Simulation summary

Si, Te–B defect pair (Te_Si–B_Si), charge state +1 by r2SCAN (remark: such values missed their lab check; one k-point can split like atoms by about 0.3 eV; the frozen core may make Si's shifts 10 to 20% too large) => initial-state Si 2p binding-energy shift from the perfect crystal (mean over 2 atoms 2.6 Å from the defect's centre) 0.25 eV, initial-state Si 2p binding-energy shift from the perfect crystal (one atom 2.7 Å from the defect's centre) 0.25 eV, initial-state Si 2p binding-energy shift from the perfect crystal (mean over 3 atoms 3.3 Å from the defect's centre) 1.03 eV, initial-state Si 2p binding-energy shift from the perfect crystal (mean over 5 atoms 3.9 Å from the defect's centre) 0.23 eV, initial-state Si 2p binding-energy shift from the perfect crystal (mean over 2 atoms 4.1 Å from the defect's centre) 0.35 eV, initial-state Si 2p binding-energy shift from the perfect crystal (mean over 3 atoms 4.6 Å from the defect's centre) 0.13 eV